{"formula": "monoclinic Sn3Al2Ir3Os3Ta5Li2(100) surface", "sg": "C2", "xc": "DFT-r2SCAN", "surface energy [J/m2]": 2.22}
{"formula": "tetragonal CoZnS2", "sg": "I-42d", "xc": "DFT-HSE06", "calculated least direct gap [eV]": 3.31}
{"formula": "rhombohedral AlOsRu6Ti6(10-10) surface", "sg": "R-3m", "xc": "DFT-r2SCAN", "surface energy [J/m2]": 3.05}
{"formula": "tetragonal ThSr2Si4O12", "sg": "P4/nbm", "xc": "DFT-HSE06", "calculated least direct gap [eV]": 6.41, "calculated band gap with spin-orbit coupling [eV]": 6.41}